Calculated properties

Calculations on Ba substituting for La in La2Pt4Ga3Al (space group P-4m2) (1 in 8) with r2SCAN+SOC yield a density of states within about 0.4 eV of the Fermi level of 0.628 states/eV per atom.
With rev-vdW-DF2, we obtain for ordered W0.2Mo0.8Ge2 (space group Fmmm) a density of states within about 0.4 eV of the Fermi level of 0.257 states/eV per atom.
With r2SCAN, we obtain for Zn(Ga) in Ta5GaSi2 (space group Fmmm) (1 in 4) a density of states within about 0.4 eV of the Fermi level of 0.270 states/eV per atom.
Calculations on the (001) surface of TiV3 (space group Cmcm) (10.5 Å film) with vdW-DF-C09 yield a work function of 4.1 eV.
With PBEsol, we obtain for the (0001) surface of Ni3Sn4 (space group R-3m) (8.7 Å film) a surface energy of 0.9 J/m².
Calculations on Cl substituting for O (site 1 of 4) in Cu2As2O7 (space group C2/c) (1 in 28) with PBEsol (remark: not the ground state; doubtful: the moment doesn't fit the electron count, so bands are partly filled on this k-mesh) yield a density of states within about 0.4 eV of the Fermi level of 0.201 states/eV per atom, a spin polarisation near the Fermi level of -28.85 %, a net spin moment of the cell of 6.747 μB and a largest spin moment on one atom of 0.570 μB.
With HISS, we obtain for the (0001) surface of GeSi5 (space group R32) (12.7 Å film, hydrogen-capped) an ionization potential of 5.0 eV.
With SOGGA11, we obtain for As(Co) in gamma′-TaCo3 (1 in 24) a substitution energy of -0.3 eV.
With r2SCAN+rVV10, we obtain for the (100) surface of CaRhGa3 (space group I4mm) (10.5 Å film) a work function of 4.0 eV.
With WC, we obtain for Pb substituting for Fe in FeAsO4 (space group Pmn21) (1 in 4) (remark: not the ground state) a net spin moment of the cell of 14 μB and a largest spin moment on one atom of 3.760 μB.
With HSE06, we obtain for Pd4Ni4Pt (space group I4/mmm) a density of states within about 0.4 eV of the Fermi level of 0.445 states/eV per atom, a spin polarisation near the Fermi level of -49.69 %, a largest spin moment on one atom of 1.217 μB and an energy of mixing from Pd4Ni5 and Pd4Pt5 in the I4/mmm structure of -38.62 meV/atom.
With PET-OMat-S (machine-learned potential), we obtain for Ti4Ag3Au5 (space group Imm2) a shear modulus (Hill average) of 31.70 GPa, a Young's modulus (Hill average) of 86.92 GPa, a highest zone-centre vibration of the computed cell of 301.2 cm⁻¹, a Poisson's ratio (Hill average) of 0.371, a longitudinal speed of sound in a polycrystal of 3.617 km/s and a transverse speed of sound in a polycrystal of 1.638 km/s.